Computed values

| formula | symmetry | functional | result |
|---|---|---|---|
| C₂₄H₃₄N₂O₂Si₂ | P1̄ | r²SCAN+rVV10 shifted to the HSE06 gap | refractive index at 589 nm for light polarized at 34° to a 1.57; refractive index at 589 nm for light polarized at 5° to b 1.75; n at 589 nm along the indicatrix axis 16° from the crystallographic c axis 1.78 |
| RbKWS4 | P21/m | r²SCAN+rVV10 shifted to the HSE06 gap | n at 589 nm along the indicatrix axis 35° from the crystallographic c axis 2.35; refractive index at 589 nm for light polarized at 14° to a 2.41; refractive index along the b axis at 589 nm 2.44 |